{"compound": "hydroxylated (001) surface of anatase TiO2 with 4.7 terminal OH groups per nm²", "system": "C atom (bonded to H, N and C; one of 2 alike) of intact adsorbed pyridine, adsorbate coverage of 0.78 per nm²", "method": "r2SCAN ΔSCF on r2SCAN+rVV10 geometries", "remark": "not checked against measurements; the real surface's full reconstruction is left out", "C 1s XPS binding-energy shift relative to C bonded to H, N and C in gaseous C5H5N [eV]": -0.11, "initial-state part of the C 1s shift (relative to C bonded to H, N and C in gaseous pyridine) [eV]": 1.21, "final-state (screening) part of the C 1s shift (relative to C bonded to H, N and C in gaseous pyridine) [eV]": -1.32}
{"compound": "bare monoclinic HfO2(001)", "system": "C atom (bonded to H and 2 C, and to Hf of the surface; one of 2 alike) of intact adsorbed Ru(EtCp)2, coverage 0.95 per nm²", "method": "PBEsol ΔSCF on r2SCAN+rVV10 geometries", "remark": "not checked against measurements; the surface is metastable, as it has a lower form; partly dissociated, with a bond stretched by over 18%; a bond of the surface opens", "core-level C 1s binding-energy shift (relative to C bonded to H, 2 C and Ru in gaseous Ru(EtCp)2, a mean over 2 such atoms) [eV]": -0.10}
{"compound": "bare Si0.5Ge0.5(100), with buckled dimers (p(2×2))", "system": "C atom (bonded to 3 C) of intact adsorbed Ru(EtCp)2, coverage 0.82 per nm²", "method": "PBEsol ΔSCF on r2SCAN+rVV10 geometries", "remark": "not checked against measurements; one random arrangement of the alloy; partly dissociated, with a bond stretched by over 18%; less sure, as electrons probably drifted into a level that the hole pulls down", "core-level C 1s binding-energy shift (relative to C bonded to 3 C and Ru in gaseous Ru(EtCp)2) [eV]": -0.94}
{"compound": "Ir(111) with a quarter monolayer of O adsorbed at fcc hollows in a (2×2) pattern", "system": "C atom (bonded to 2 H, N and C; C-N 1.47 Å, C-C 1.52 Å) of intact adsorbed SiH3(NEt2), adsorbate coverage of 0.98 per nm²", "method": "r2SCAN ΔSCF on r2SCAN+rVV10 geometries", "remark": "not checked against measurements; at best metastable, as a reacted form is lower", "core-level C 1s binding-energy shift (relative to C bonded to 2 H, N and C in gaseous SiH3(NEt2), after adding the adsorbate-free surface's work function) [eV]": -0.03, "initial-state part of the C 1s shift (relative to C bonded to 2 H, N and C in gaseous SiH3(NEt2), after adding the adsorbate-free surface's work function) [eV]": 1.62, "final-state (screening) part of the C 1s shift (relative to C bonded to 2 H, N and C in gaseous SiH3(NEt2), after adding the adsorbate-free surface's work function) [eV]": -1.65}
{"compound": "SiO2(101) (α-cristobalite, single SiOH: 4.9 nm⁻²)", "system": "C atom (in C6H18SbSi2Sn; bonded to 3 H and Si; one of 6 alike) of the adsorbed product of the step O-SnCl* + Sb(SiMe3)3 → O-Sn(Sb(SiMe3)2)* + SiMe3Cl (earlier: SnCl2 binds at O-H and loses Cl as HCl), adsorbate coverage of 0.61 per nm²", "method": "HSE06 ΔSCF on r2SCAN+rVV10 geometries", "remark": "not checked against measurements; the product may have lower forms; less sure, as electrons probably drifted into a level that the hole pulls down", "core-level C 1s binding-energy shift (relative to C bonded to 3 H and Si in gaseous Sb(SiMe3)3) [eV]": -0.17}
{"compound": "clean (-111) face of ZrO2 in the monoclinic phase", "system": "C atom (bonded to 3 H and N; C-N 1.45 Å; one of 7 alike) of intact adsorbed Hf(NMe2)4, adsorbate coverage of 0.75 per nm²", "method": "r2SCAN ΔSCF on r2SCAN+rVV10 geometries", "remark": "not checked against measurements", "C 1s core-level shift (CLS) vs. C bonded to 3 H and N in gas-phase TDMAH, averaged over 8 such atoms [eV]": -0.57, "initial-state term of the C 1s BE shift, ref. C bonded to 3 H and N in gaseous Hf(NMe2)4 (average of 8 such atoms) [eV]": 0.38, "ΔE_FS(C 1s) vs. ⟨C(3 H, N)⟩ over 8 atoms in Hf(NMe2)4(g) [eV]": -0.95}
{"compound": "bare Ge(100) slab with p(2×2) dimer buckling", "system": "C atom (bonded to H, C and 2 Co) of intact adsorbed dicobalt hexacarbonyl tert-butylacetylene, adsorbate coverage of 0.78 per nm²", "method": "PBEsol ΔSCF on r2SCAN+rVV10 geometries", "remark": "not checked against measurements; partly dissociated, with a bond stretched by over 18%; less sure, as electrons probably drifted into a level that the hole pulls down", "core-level C 1s binding-energy shift (relative to C bonded to H, C and 2 Co in gaseous CCTBA) [eV]": -1.55}
{"compound": "Ru(0001), with a quarter layer of O in hcp hollows (2×2)", "system": "C atom (in C9H15Pt; bonded to 3 H and Pt; one of 3 alike) of the adsorbed product of the step Pt(MeCp)Me3 → C9H15Pt* + H* (Pt(MeCp)Me3 dissociates at a C-H bond of the ring's methyl), coverage 0.99 per nm²", "method": "r2SCAN ΔSCF on r2SCAN+rVV10 geometries", "remark": "not checked against measurements; the product may have lower forms; a charge-transfer final state, so the main line may lie higher", "C 1s XPS chemical shift vs. C bonded to 3 H and Pt in gas-phase (MeCp)PtMe3 (adsorbate-free surface work function added) [eV]": -0.04}
{"compound": "pristine Mo(110)", "system": "C atom (bonded to 3 H and C) of intact adsorbed BuPO3H2, adsorbate coverage of 0.65 per nm²", "method": "PBEsol ΔSCF on r2SCAN+rVV10 geometries", "remark": "not checked against measurements", "core-level C 1s binding-energy shift (relative to C bonded to 3 H and C in gaseous BuPO3H2, after adding the adsorbate-free surface's work function) [eV]": -1.26}
{"compound": "Si(100)-(2×1) with every dimer capped by one OH and one H, the OH groups aligned on one side of the row", "system": "C atom (in C12H31MoN4; bonded to 3 H and N; C-N 1.46 Å; one of 2 alike) of reacted Mo(NtBu)2(NMe2)2 (turned into C12H31MoN4 (with H from the slab, on O)), adsorbate coverage of 0.42 per nm²", "method": "r2SCAN ΔSCF on r2SCAN+rVV10 geometries", "remark": "not checked against measurements; the surface is metastable, as it has a lower form; other products may be lower", "C 1s core-level BE shift referenced to C bonded to 3 H and N in the isolated Mo(NtBu)2(NMe2)2 precursor [eV]": -1.21, "initial-state part of the C 1s shift (relative to C bonded to 3 H and N in gaseous Mo(NtBu)2(NMe2)2) [eV]": 0.02, "final-state (screening) part of the C 1s shift (relative to C bonded to 3 H and N in gaseous Mo(NtBu)2(NMe2)2) [eV]": -1.23}
{"compound": "bare Al(111)", "system": "C atom (bonded to 3 H and N; one of 8 alike) of intact adsorbed Hf(NMe2)4, coverage 0.91 per nm²", "method": "RPBE ΔSCF on r2SCAN+rVV10 geometries", "remark": "not checked against measurements; the hole is probably overscreened in this small cell", "core-level C 1s binding-energy shift (relative to C bonded to 3 H and N in gaseous Hf(NMe2)4, a mean over 8 such atoms, after adding the adsorbate-free surface's work function) [eV]": -1.11}
{"compound": "SiO2/4H-SiC (polar faces)", "system": "C atom (bonded to 1 C at 1.56 Å and 3 Si at 1.91 to 1.94 Å; 1.7 Å from the defect's centre; 6.3 Å into the 4H-SiC from the interface at the Si face (0001) of 4H-SiC) at a Si vacancy (charge +1; spin moment 1 μB; 5.8 Å into the 4H-SiC from the interface at the Si face (0001) of 4H-SiC) in a stack", "method": "HSE06 ΔSCF", "remark": "atoms' shifts narrowly missed their lab check; one small model of the interface; the mean of any spin-split line; atoms move off their sites", "C 1s core-level shift relative to the mean binding energy inside defect-free 4H-SiC [eV]": 1.04}
{"compound": "bare GaN(10-10)", "system": "C atom (in C2H7Si; bonded to 3 H and Si; one of 2 alike) of reacted SiHMe3 (split into C2H7Si (on N) and CH3 (on Ga)), coverage 1.01 per nm²", "method": "r2SCAN ΔSCF on r2SCAN+rVV10 geometries", "remark": "not checked against measurements; other products may be lower", "core-level C 1s binding-energy shift (relative to C bonded to 3 H and Si in gaseous SiHMe3) [eV]": -0.64, "initial-state part of the C 1s shift (relative to C bonded to 3 H and Si in gaseous SiHMe3) [eV]": 0.80, "final-state (screening) part of the C 1s shift (relative to C bonded to 3 H and Si in gaseous SiHMe3) [eV]": -1.44}
{"compound": "chlorinated α-Al2O3(0001) surface with 5.1 nm⁻² terminal Cl and 5.1 nm⁻² bridging OH", "system": "C atom (in C4H10AlO; bonded to 3 H and C; 0.6 Å above the adsorbate-free surface's top heavy atom) of the adsorbed product of the step O-H* + AlMe2(OiPr) → O-AlMe(OiPr)* + CH4, adsorbate coverage of 0.73 per nm²", "method": "HSE06 ΔSCF on r2SCAN+rVV10 geometries", "remark": "not checked against measurements; the product may have lower forms", "chemical shift of the C 1s binding energy against C with 3 H and one C as neighbours in the free AlMe2(OiPr) molecule [eV]": 0.80}
{"compound": "pristine Pd(111)", "system": "C atom (bonded to O and 2 C, and to Pd of the surface; C-O 1.35 Å, C-C 1.43 to 1.52 Å, C-surface Pd 2.16 Å) of intact adsorbed hexafluoroacetylacetone (enol), adsorbate coverage of 0.95 per nm²", "method": "RPBE ΔSCF on r2SCAN+rVV10 geometries", "remark": "not checked against measurements", "core-level C 1s binding-energy shift (relative to C bonded to O and 2 C in gaseous Hhfac, 1.31, 1.36 and 1.52 Å from its heavy neighbours, after adding the adsorbate-free surface's work function) [eV]": -3.05}
{"compound": "gaseous neopentane", "system": "C atom (bonded to 4 C), single molecule in vacuum", "method": "all-electron r2SCAN ΔSCF on r2SCAN+rVV10 geometries", "shift in C 1s core ionisation energy relative to carbon attached to 4 H in CH4 gas [eV]": -0.17}